First-principles data

r2SCAN+rVV10 with independent particles and HSE06's gap, where absorption reaches 1 per μm predicts that SrAs (P-62m) (gap: HSE06, wavelength: 589, thickness: 500) (remark: by direct transitions alone, 1.32 eV above the indirect gap) has an optical absorption edge taken at α = 1 μm⁻¹ of 1.98 eV.

r2SCAN+rVV10 with independent particles and HSE06's gap, where absorption reaches 1 per μm predicts that TcOF5 (#33) has an optical absorption edge taken at α = 1 μm⁻¹ of 3.76 eV.

r2SCAN with independent particles and HSE06's gap, where absorption reaches 1 per μm gives CsRbBr6 (#11) (remark: by direct transitions alone, 0.06 eV above the indirect gap) an optical absorption edge taken at α = 1 μm⁻¹ of 3.37 eV.

r2SCAN with independent particles and HSE06's gap, where absorption reaches 1 per μm predicts that Li3La7(BO3)8 (#1) (gap: HSE06, wavelength: 266, thickness: 500) (remark: by direct transitions alone, 0.15 eV above the indirect gap) has an optical absorption edge taken at α = 1 μm⁻¹ of 6.61 eV.

r2SCAN with independent particles and HSE06's gap, where absorption reaches 1 per μm predicts that rutile titania (#136) has an optical absorption edge taken at α = 1 μm⁻¹ of 3.89 eV.

an independent-particle absorption spectrum (r2SCAN+rVV10, shifted to HSE06's gap) gives orthorhombic dicalcium silicide an optical absorption edge taken at α = 1 μm⁻¹ of 1.11 eV, an independent-particle electronic dielectric constant of 12.77, a spread of the absorption onset energy E_onset between polarisations of 0.50 eV and a calculated absorption onset offset E_onset − E_g of 0.44 eV.

r2SCAN+rVV10 with independent particles and HSE06's gap, where absorption reaches 1 per μm predicts that Cd2WS4Cl2 (#21) (remark: by direct transitions alone, 0.56 eV above the indirect gap) has an optical absorption edge taken at α = 1 μm⁻¹ of 2.45 eV.

r2SCAN with independent particles and optB86b-vdW's gap, where absorption reaches 1 per μm gives GeAs4Te7 (#164) (remark: by direct transitions alone, 0.16 eV above the indirect gap) an optical absorption edge taken at α = 1 μm⁻¹ of 0.32 eV.

r2SCAN with independent particles and HSE06's gap, where absorption reaches 1 per μm gives AgMoO2(AsO4) (#61) an optical absorption edge taken at α = 1 μm⁻¹ of 3.02 eV.

r2SCAN+rVV10 with independent particles and r2SCAN+rVV10's gap, where absorption reaches 1 per μm predicts that KNbSe2 (P63/mmc) (remark: by direct transitions alone, 0.37 eV above the indirect gap) has an optical absorption edge taken at α = 1 μm⁻¹ of 1.24 eV.

r2SCAN+rVV10 with independent particles and HSE06's gap, where absorption reaches 1 per μm gives Cs2CdI2Cl2 (#139) (gap: HSE06, wavelength: 589, thickness: 500) an optical absorption edge taken at α = 1 μm⁻¹ of 3.68 eV.

r2SCAN+D4 with independent particles and r2SCAN+D4's gap, where absorption reaches 1 per μm gives LuCdCI (#164) an optical absorption edge taken at α = 1 μm⁻¹ of 1.77 eV.

r2SCAN+rVV10 with independent particles and HSE06's gap, where absorption reaches 1 per μm gives AsPS3 (#160) (remark: by direct transitions alone, 0.09 eV above the indirect gap) an optical absorption edge taken at α = 1 μm⁻¹ of 1.22 eV.

r2SCAN+rVV10 with independent particles and HSE06's gap, where absorption reaches 1 per μm gives LiSrP (#62) (gap: HSE06, wavelength: 589, thickness: 500) an optical absorption edge taken at α = 1 μm⁻¹ of 2.37 eV.

r2SCAN with independent particles and HSE06's gap, where absorption reaches 1 per μm predicts that GaAlSe2 (#160) (gap: HSE06, wavelength: 589, thickness: 500) (remark: by direct transitions alone, 0.59 eV above the indirect gap) has an optical absorption edge taken at α = 1 μm⁻¹ of 2.44 eV.

r2SCAN+rVV10 with independent particles and r2SCAN+rVV10's gap, where absorption reaches 1 per μm predicts that CsLuZnTe3 (#63) has an optical absorption edge taken at α = 1 μm⁻¹ of 2.16 eV.

an independent-particle absorption spectrum (r2SCAN, shifted to HSE06's gap) gives KMgAs (F-43m) an optical absorption edge taken at α = 1 μm⁻¹ of 1.39 eV, an independent-particle electronic dielectric constant of 7.81, a spread of the absorption onset energy E_onset between polarisations of 0.00 eV and a calculated absorption onset offset E_onset − E_g of 0.04 eV.

r2SCAN+rVV10 with independent particles and r2SCAN+rVV10's gap, where absorption reaches 1 per μm gives K4BeP2 (#166) (remark: by direct transitions alone, 0.77 eV above the indirect gap) an optical absorption edge taken at α = 1 μm⁻¹ of 2.30 eV.

an independent-particle absorption spectrum (r2SCAN+D4, shifted to HSE06's gap) predicts that niobium(V) bromide (NbBr5) (#12) (remark: by direct transitions alone, 0.17 eV above the indirect gap) has an optical absorption edge taken at α = 1 μm⁻¹ of 2.57 eV.

r2SCAN+rVV10 with independent particles and HSE06's gap, where absorption reaches 1 per μm gives BaPdS2 (#63) (remark: 0.68 eV above the gap) an optical absorption edge taken at α = 1 μm⁻¹ of 1.87 eV.

r2SCAN+rVV10 with independent particles and HSE06's gap, where absorption reaches 1 per μm predicts that Ba2NI (#166) (remark: 0.54 eV above the gap) has an optical absorption edge taken at α = 1 μm⁻¹ of 2.45 eV.

r2SCAN+rVV10 with independent particles and HSE06's gap, where absorption reaches 1 per μm predicts that RbNaSe2 (#194) has an optical absorption edge taken at α = 1 μm⁻¹ of 1.54 eV.

an independent-particle absorption spectrum (r2SCAN, shifted to HSE06's gap) gives Na2AgAs (Cmcm) (remark: 0.30 eV above the gap) an optical absorption edge taken at α = 1 μm⁻¹ of 1.55 eV.

r2SCAN+rVV10 with independent particles and HSE06's gap, where absorption reaches 1 per μm gives AsTeI (#156) (remark: by direct transitions alone, 0.12 eV above the indirect gap) an optical absorption edge taken at α = 1 μm⁻¹ of 1.55 eV.